Calculations on Ni2SnTe2 (P63/mmc, hexagonal) with TM yield a density of states within about 0.2 eV of the Fermi energy of 0.622 states/eV per atom.
With PBEsol+DMFT, we obtain for Cs2MgFeC6N6 (Fm-3m) a maximum long-time d-shell magnetic moment in the paramagnetic phase of 0.000 μB and a largest instantaneous d-shell moment m_inst of 1.405 μB.